Within LAK on r²SCAN geometries, a Zn atom (bonded to 4 O; 2.50 Å from the defect) at an O vacancy holding one H (charge +1; as H on metal; the missing O was bonded to 2 Ga and 1 Zn; nearest metals Ga at 1.8 Å, Zn at 1.9 Å, Zn at 2.5 Å, Ga at 3.2 Å and Zn at 3.6 Å) in amorphous gallium-zinc oxide (1:2 Ga:Zn) (remark: such values missed their lab check; a learned potential made the glass; includes a lasting rearrangement of the glass) is found to have a quadrupole coupling C_Q of ⁶⁷Zn of 21.4 MHz.

Within rev-vdW-DF2 on r²SCAN+rVV10 geometries, single Ru atom on freestanding 1H-MoTe₂ monolayer with one Te vacancy in the top Te layer (remark: not checked against measurements; from below, a trap on the path costs more to leave; this method shows no barrier at that structure) is found to have a barrier to pass through the sheet from where it lands (from below) of -0.01 eV.

Within PBEsol on r²SCAN geometries, the recoil ejection of F from the surface of dimerized Si(100) (2×1) carrying 2.5 F atoms/nm² on former OH sites of an adlayer of one OH and one H per dimer, with all OH lined up on one side of the row (1.18 nm² slab at 0 K, F launched along the outward normal from 0.60 Å below the top atom, 1 bond to substrate Si) (remark: the same calculation in r2SCAN missed its lab check on differences between elements' cohesive energies) is found to have a frozen-atom removal energy (to take neutral F far away with every atom frozen) of 6.15 eV.

In-doped Σ5 (210)[001] symmetric tilt grain boundary of bcc Mo (one solute per 0.89 nm² of boundary area) was studied in DFT-r2SCAN (remark: not checked against measurements), where its free-surface segregation energy from a substitutional site in bulk Mo (negative if bound) (solute left where the cleavage finds it) equals -2.18 eV.

Sn on Pb's site in tetragonal PbTiO3 (P4mm) was studied in DFT-r2SCAN, where its distance from the Sn atom to its nearest neighbour, O (charge +2) equals 2.19 Å and its displacement of the Sn atom from the lattice site (charge +2) equals 0.26 Å.

the gas-phase dissociative ionization e⁻ + c-C4F6 → C4F5 (SMILES F[C]1C(F)=C(F)C1(F)F) + F⁺ + 2 e⁻ (parent molecule: hexafluorocyclobutene) was studied in CCSD(T)//ωB97X-D3(BJ), where its thermochemical threshold energy at 0 K equals 22.30 eV.

Within DFT-HSE06, La on Al's site in a stack of amorphous Al2O3 between TaN(001) electrodes with 4.8 more O per nm² (2.6 Å from the electrode's outer plane at interface 1, at a site bonded to 4 O, 8.0×10¹³ per cm²) (remark: one site in one model; includes a wider rearrangement of the stack; only its sign was checked against measurements) is found to have a shift of the electron barrier (positive if the effective work function rises) of 0.37 eV.

Within HSE06 on r²SCAN+rVV10 geometries, a free-standing Hf₀.₅Zr₀.₅O₂ slab (parent phase: non-polar orthorhombic Pbcn, orientation: (100), cation layers: 6) (indexing cell: 4.9 × 5.7 × 5.2 Å, cation order: alternating Hf/Zr planes, H₂O coverage: 1 per 30 Å² cell on each face) (remark: not checked against measurements; sensitive to the arrangement of H; the k-mesh can miss a band edge) is found to have an electron affinity (from the bulk band edge, mean of both faces) of 1.61 eV.